Computed values

r2SCAN run on monoclinic AuAg3Sr6 (P21/m, No. 11) finished: bare plasma frequency ω_pl = 2.10 eV, root-mean-square Fermi velocity = 2.80 ×10⁵ m/s, ρ_0 × λ = 35.0 ×10⁻¹⁶ Ω m², min. plasma freq. = 1.86 eV, maximum plasma frequency = 2.24 eV, electrical resistivity times electron mean free path (ρ·λ) for transport along the best axis = 30.7 ×10⁻¹⁶ Ω m²
r2SCAN run on tetragonal Pd4La2Si3P (P4mm, No. 99) finished: bare plasma frequency ω_pl = 4.59 eV, root-mean-square Fermi velocity = 5.85 ×10⁵ m/s, ρ_0 × λ = 14.1 ×10⁻¹⁶ Ω m², min. plasma freq. = 4.13 eV, maximum plasma frequency = 5.41 eV, electrical resistivity times electron mean free path (ρ·λ) for transport along the best axis = 11.0 ×10⁻¹⁶ Ω m²
r2SCAN run on tetragonal Pd2ZrSr (P4/mmm, No. 123) finished: bare plasma frequency ω_pl = 4.16 eV, root-mean-square Fermi velocity = 5.02 ×10⁵ m/s, ρ_0 × λ = 15.2 ×10⁻¹⁶ Ω m², min. plasma freq. = 3.27 eV, maximum plasma frequency = 4.54 eV, electrical resistivity times electron mean free path (ρ·λ) for transport along the best axis = 13.6 ×10⁻¹⁶ Ω m²
r2SCAN run on tetragonal AlAu2BaGe (P4/nmm, No. 129) finished: bare plasma frequency ω_pl = 4.52 eV, root-mean-square Fermi velocity = 6.37 ×10⁵ m/s, ρ_0 × λ = 16.3 ×10⁻¹⁶ Ω m², min. plasma freq. = 4.16 eV, maximum plasma frequency = 4.69 eV, electrical resistivity times electron mean free path (ρ·λ) for transport along the best axis = 14.3 ×10⁻¹⁶ Ω m²
r2SCAN run on monoclinic ZnAg2La2 (C2/m, No. 12) finished: bare plasma frequency ω_pl = 2.57 eV, root-mean-square Fermi velocity = 2.61 ×10⁵ m/s, ρ_0 × λ = 21.7 ×10⁻¹⁶ Ω m², min. plasma freq. = 2.23 eV, maximum plasma frequency = 2.78 eV, electrical resistivity times electron mean free path (ρ·λ) for transport along the best axis = 19.5 ×10⁻¹⁶ Ω m²
r2SCAN run on rhombohedral Zn3Cu6Sr2 (R-3c, No. 167) finished: bare plasma frequency ω_pl = 4.66 eV, root-mean-square Fermi velocity = 5.99 ×10⁵ m/s, ρ_0 × λ = 14.3 ×10⁻¹⁶ Ω m², min. plasma freq. = 4.58 eV, maximum plasma frequency = 4.82 eV, electrical resistivity times electron mean free path (ρ·λ) for transport along the best axis = 13.6 ×10⁻¹⁶ Ω m²
r2SCAN run on tetragonal SnAl2Rb2Si (P4mm, No. 99) finished: bare plasma frequency ω_pl = 2.45 eV, root-mean-square Fermi velocity = 6.30 ×10⁵ m/s, ρ_0 × λ = 55.9 ×10⁻¹⁶ Ω m², min. plasma freq. = 0.21 eV, maximum plasma frequency = 2.99 eV, electrical resistivity times electron mean free path (ρ·λ) for transport along the best axis = 37.4 ×10⁻¹⁶ Ω m²
r2SCAN run on cubic GaNiIr2 (Fm-3m, No. 225) finished: bare plasma frequency ω_pl = 5.22 eV, root-mean-square Fermi velocity = 4.26 ×10⁵ m/s, ρ_0 × λ = 10.1 ×10⁻¹⁶ Ω m², spin polarisation of the current = 51 %
r2SCAN run on monoclinic AgCaO2 (C2/m, No. 12) finished: bare plasma frequency ω_pl = 0.33 eV, root-mean-square Fermi velocity = 1.86 ×10⁵ m/s, ρ_0 × λ = 916 ×10⁻¹⁶ Ω m², min. plasma freq. = 0.22 eV, maximum plasma frequency = 0.41 eV, electrical resistivity times electron mean free path (ρ·λ) for transport along the best axis = 644 ×10⁻¹⁶ Ω m²
r2SCAN run on orthorhombic AuIrTi (Cmcm, No. 63) finished: bare plasma frequency ω_pl = 3.62 eV, root-mean-square Fermi velocity = 4.64 ×10⁵ m/s, ρ_0 × λ = 18.0 ×10⁻¹⁶ Ω m², min. plasma freq. = 2.34 eV, maximum plasma frequency = 4.20 eV, electrical resistivity times electron mean free path (ρ·λ) for transport along the best axis = 13.3 ×10⁻¹⁶ Ω m²
r2SCAN run on ZrFe4Pt (F-43m) finished: bare plasma frequency ω_pl = 2.98 eV, root-mean-square Fermi velocity = 2.11 ×10⁵ m/s, ρ_0 × λ = 16.8 ×10⁻¹⁶ Ω m², spin polarisation of the current = 50 %
r2SCAN run on orthorhombic Pd2ZrSi2 (Cmc21, No. 36) finished: bare plasma frequency ω_pl = 3.13 eV, root-mean-square Fermi velocity = 4.06 ×10⁵ m/s, ρ_0 × λ = 21.3 ×10⁻¹⁶ Ω m², min. plasma freq. = 2.80 eV, maximum plasma frequency = 3.41 eV, electrical resistivity times electron mean free path (ρ·λ) for transport along the best axis = 17.2 ×10⁻¹⁶ Ω m²
r²SCAN+rVV10 run on monoclinic SnY4SbTe2 (P2/m, No. 10) finished: bare plasma frequency ω_pl = 3.58 eV, root-mean-square Fermi velocity = 7.68 ×10⁵ m/s, ρ_0 × λ = 29.8 ×10⁻¹⁶ Ω m², min. plasma freq. = 3.51 eV, maximum plasma frequency = 3.64 eV, electrical resistivity times electron mean free path (ρ·λ) for transport along the best axis = 29.2 ×10⁻¹⁶ Ω m²
r2SCAN run on orthorhombic VIrPdS4 (Imma, No. 74) finished: bare plasma frequency ω_pl = 2.03 eV, root-mean-square Fermi velocity = 2.26 ×10⁵ m/s, ρ_0 × λ = 29.2 ×10⁻¹⁶ Ω m², min. plasma freq. = 1.54 eV, maximum plasma frequency = 2.28 eV, electrical resistivity times electron mean free path (ρ·λ) for transport along the best axis = 23.5 ×10⁻¹⁶ Ω m²
r2SCAN run on Ca4Mg3Cu2 (C2/m) finished: bare plasma frequency ω_pl = 3.94 eV, root-mean-square Fermi velocity = 5.09 ×10⁵ m/s, ρ_0 × λ = 17.4 ×10⁻¹⁶ Ω m², min. plasma freq. = 3.32 eV, maximum plasma frequency = 4.28 eV, electrical resistivity times electron mean free path (ρ·λ) for transport along the best axis = 15.2 ×10⁻¹⁶ Ω m²
r2SCAN run on orthorhombic Zn5Cu7La (Imm2, No. 44) finished: bare plasma frequency ω_pl = 4.85 eV, root-mean-square Fermi velocity = 6.14 ×10⁵ m/s, ρ_0 × λ = 14.0 ×10⁻¹⁶ Ω m², min. plasma freq. = 4.52 eV, maximum plasma frequency = 5.06 eV, electrical resistivity times electron mean free path (ρ·λ) for transport along the best axis = 13.0 ×10⁻¹⁶ Ω m²
r2SCAN run on orthorhombic GaAg2Ca (Pnma, No. 62) finished: bare plasma frequency ω_pl = 2.87 eV, root-mean-square Fermi velocity = 4.55 ×10⁵ m/s, ρ_0 × λ = 29.6 ×10⁻¹⁶ Ω m², min. plasma freq. = 2.09 eV, maximum plasma frequency = 3.54 eV, electrical resistivity times electron mean free path (ρ·λ) for transport along the best axis = 20.4 ×10⁻¹⁶ Ω m²
r2SCAN run on hexagonal Pd6Ge2As (P-62m, No. 189) finished: bare plasma frequency ω_pl = 4.32 eV, root-mean-square Fermi velocity = 7.89 ×10⁵ m/s, ρ_0 × λ = 21.5 ×10⁻¹⁶ Ω m², min. plasma freq. = 4.06 eV, maximum plasma frequency = 4.45 eV, electrical resistivity times electron mean free path (ρ·λ) for transport along the best axis = 19.7 ×10⁻¹⁶ Ω m²
r2SCAN run on Co3NiAl4 (P4/mmm) finished: bare plasma frequency ω_pl = 4.09 eV, root-mean-square Fermi velocity = 5.07 ×10⁵ m/s, ρ_0 × λ = 16.2 ×10⁻¹⁶ Ω m², min. plasma freq. = 3.96 eV, maximum plasma frequency = 4.15 eV, electrical resistivity times electron mean free path (ρ·λ) for transport along the best axis = 15.6 ×10⁻¹⁶ Ω m²
r2SCAN run on cubic Pt2AgSe4 (Fd-3m, No. 227) finished: bare plasma frequency ω_pl = 2.83 eV, root-mean-square Fermi velocity = 3.17 ×10⁵ m/s, ρ_0 × λ = 21.7 ×10⁻¹⁶ Ω m²
r2SCAN run on tetragonal Mn4HfP2 (P42/mnm, No. 136) finished: bare plasma frequency ω_pl = 1.99 eV, root-mean-square Fermi velocity = 1.66 ×10⁵ m/s, ρ_0 × λ = 24.0 ×10⁻¹⁶ Ω m², min. plasma freq. = 1.77 eV, maximum plasma frequency = 2.09 eV, electrical resistivity times electron mean free path (ρ·λ) for transport along the best axis = 22.2 ×10⁻¹⁶ Ω m²
r²SCAN+rVV10 run on tetragonal Y5SbAs4 (I4/m, No. 87) finished: bare plasma frequency ω_pl = 1.96 eV, root-mean-square Fermi velocity = 6.55 ×10⁵ m/s, ρ_0 × λ = 84.9 ×10⁻¹⁶ Ω m², min. plasma freq. = 1.95 eV, maximum plasma frequency = 1.97 eV, electrical resistivity times electron mean free path (ρ·λ) for transport along the best axis = 84.1 ×10⁻¹⁶ Ω m²
r2SCAN run on Yb7Ni4InGe12 (P4/m) finished: bare plasma frequency ω_pl = 2.38 eV, root-mean-square Fermi velocity = 2.11 ×10⁵ m/s, ρ_0 × λ = 21.4 ×10⁻¹⁶ Ω m², min. plasma freq. = 1.66 eV, maximum plasma frequency = 3.38 eV, electrical resistivity times electron mean free path (ρ·λ) for transport along the best axis = 11.7 ×10⁻¹⁶ Ω m²
r²SCAN+rVV10 run on monoclinic Hf2Sb3Te (Cm, No. 8) finished: bare plasma frequency ω_pl = 2.97 eV, root-mean-square Fermi velocity = 4.65 ×10⁵ m/s, ρ_0 × λ = 27.4 ×10⁻¹⁶ Ω m², min. plasma freq. = 2.46 eV, maximum plasma frequency = 3.35 eV, electrical resistivity times electron mean free path (ρ·λ) for transport along the best axis = 21.3 ×10⁻¹⁶ Ω m²
r2SCAN run on cubic In5CaO8 (F-43m, No. 216) finished: bare plasma frequency ω_pl = 2.66 eV, root-mean-square Fermi velocity = 6.38 ×10⁵ m/s, ρ_0 × λ = 46.0 ×10⁻¹⁶ Ω m²
r2SCAN run on orthorhombic Cu4U3Ge4 (Immm, No. 71) finished: bare plasma frequency ω_pl = 1.41 eV, root-mean-square Fermi velocity = 1.77 ×10⁵ m/s, ρ_0 × λ = 50.1 ×10⁻¹⁶ Ω m², min. plasma freq. = 1.15 eV, maximum plasma frequency = 1.66 eV, electrical resistivity times electron mean free path (ρ·λ) for transport along the best axis = 35.9 ×10⁻¹⁶ Ω m²
r2SCAN run on orthorhombic Rh3V (Pmmn, No. 59) finished: bare plasma frequency ω_pl = 4.20 eV, root-mean-square Fermi velocity = 3.35 ×10⁵ m/s, ρ_0 × λ = 10.2 ×10⁻¹⁶ Ω m², min. plasma freq. = 3.71 eV, maximum plasma frequency = 4.63 eV, electrical resistivity times electron mean free path (ρ·λ) for transport along the best axis = 8.86 ×10⁻¹⁶ Ω m²
r2SCAN run on tetragonal NiMnYC2 (I-4m2, No. 119) finished: bare plasma frequency ω_pl = 3.97 eV, root-mean-square Fermi velocity = 4.01 ×10⁵ m/s, ρ_0 × λ = 12.9 ×10⁻¹⁶ Ω m², min. plasma freq. = 3.95 eV, maximum plasma frequency = 3.98 eV, electrical resistivity times electron mean free path (ρ·λ) for transport along the best axis = 12.0 ×10⁻¹⁶ Ω m²
r2SCAN run on monoclinic Ga2AgBa2 (C2/m, No. 12) finished: bare plasma frequency ω_pl = 1.79 eV, root-mean-square Fermi velocity = 2.63 ×10⁵ m/s, ρ_0 × λ = 44.0 ×10⁻¹⁶ Ω m², min. plasma freq. = 1.29 eV, maximum plasma frequency = 2.09 eV, electrical resistivity times electron mean free path (ρ·λ) for transport along the best axis = 33.4 ×10⁻¹⁶ Ω m²
r2SCAN run on hexagonal Ni3BaS3 (P63/m, No. 176) finished: bare plasma frequency ω_pl = 2.55 eV, root-mean-square Fermi velocity = 3.63 ×10⁵ m/s, ρ_0 × λ = 29.3 ×10⁻¹⁶ Ω m², min. plasma freq. = 0.43 eV, maximum plasma frequency = 4.38 eV, electrical resistivity times electron mean free path (ρ·λ) for transport along the best axis = 9.94 ×10⁻¹⁶ Ω m²
r2SCAN run on orthorhombic GaAu2Mg3 (Immm, No. 71) finished: bare plasma frequency ω_pl = 6.93 eV, root-mean-square Fermi velocity = 10.8 ×10⁵ m/s, ρ_0 × λ = 11.6 ×10⁻¹⁶ Ω m², min. plasma freq. = 4.56 eV, maximum plasma frequency = 8.01 eV, electrical resistivity times electron mean free path (ρ·λ) for transport along the best axis = 8.88 ×10⁻¹⁶ Ω m²
r²SCAN+rVV10 run on orthorhombic VCeSb3 (Pbcm, No. 57) finished: bare plasma frequency ω_pl = 2.50 eV, root-mean-square Fermi velocity = 3.47 ×10⁵ m/s, ρ_0 × λ = 34.1 ×10⁻¹⁶ Ω m², min. plasma freq. = 0.68 eV, maximum plasma frequency = 3.06 eV, electrical resistivity times electron mean free path (ρ·λ) for transport along the best axis = 23.2 ×10⁻¹⁶ Ω m²